DFT results

Zr5C4 (R-3m, rhombohedral) / DFT-PBEsol / formation energy: -0.85 eV/atom
MgTaNi2 (P4/mmm) / DFT-HSE06 (remark: doubtful: it includes the strain energy of another functional's geometry) / formation energy: -0.19 eV/atom
MgCeSn2 (I-42m, tetragonal) / DFT-r2SCAN (remark: doubtful: it includes the strain energy of another functional's geometry) / formation energy: -0.52 eV/atom
rock-salt plutonium arsenide / PET-OMat-S (machine-learned potential) / formation energy: -1.13 eV/atom
LaAgF4 (P4/mmm, tetragonal) / SG4 (remark: doubtful: it includes the strain energy of another functional's geometry) / formation energy: -2.95 eV/atom
BaLaZn4 (P6/mmm, hexagonal) / DFT (LDA) (remark: doubtful: it includes the strain energy of another functional's geometry) / formation energy: -0.24 eV/atom
Sr2Au3Zn4Sn (P-4m2, tetragonal) / DFT-PBEsol / formation energy: -0.47 eV/atom
K2LiGaP2 (Ibam, orthorhombic) / DFT-r2SCAN / formation energy: -0.68 eV/atom
CaY2Te3 (P-3m1, trigonal) / DFT-r2SCAN / formation energy: -1.67 eV/atom
CsKH2Br4 (I422, tetragonal) / PET-MAD-S 1.6 (machine-learned potential) / formation energy: -1.25 eV/atom
Hf3Ti4N7 (I4mm, tetragonal) / PET-OMat-S (machine-learned potential) / formation energy: -1.78 eV/atom
CuNi3V4O14 (P1, triclinic) / AM05 (remark: doubtful: it includes the strain energy of another functional's geometry) / formation energy: -1.75 eV/atom
Co2Pt2NiAl5 (Amm2, orthorhombic) / SevenNet-0 (machine-learned potential) (remark: doubtful: it relaxed to a cell whose proportions differ from the given one's by over 8%) / formation energy: -0.77 eV/atom
KCNSe (P21/c, monoclinic) / BEEF-vdW (remark: doubtful: it includes the strain energy of another functional's geometry) / formation energy: -0.42 eV/atom
Fe4As3PSe4 (P1, triclinic) / DFT-PBEsol / formation energy: -0.44 eV/atom
InCu3O2 (Cmce, orthorhombic) / DFT-HSE06 (remark: doubtful: it includes the strain energy of another functional's geometry) / formation energy: -0.46 eV/atom